DFT results

WMo₃O₁₂ in Pm, No. 6, (001) biaxial strain, ε∥ = +2%, ε⊥ = 0
functional: rev-vdW-DF2
strain energy per atom: 7.847 meV/atom
mean in-plane stress (negative in compression): 5.046 GPa

ZrWMo2S8 in Pmm2, -2% uniaxial strain along [100]
functional: GFN1-xTB (tight binding)
remark: doubtful: it relaxed to a cell whose proportions differ from the given one's by over 8%
density of states N(E) averaged over approximately EF ± 0.4 eV: 0.333 states/eV per atom
strain energy per atom: 2.941 meV/atom
uniaxial normal stress (compression negative): -2.728 GPa

Li2RhInO4 in P-3m1
functional: WC
remark: doubtful
hole effective mass (harmonic mean over directions): 6.952 mₑ

CeO in Fm-3m, -1.5% biaxial strain in the (111) plane
functional: SevenNet-0 (machine-learned potential)
frequency of the lowest Γ-point optical mode (negative values denote imaginary frequencies): 258.1 cm-1